Simulation summary

At the a learned potential, in random cells that it relaxed and DFT didn't level, rhombohedral Ni3CdInS2 (R-3m) (pair: Cd In) shows an energy of atomic ordering from a machine-learning force field (MLFF) of 0.0 meV atom⁻¹.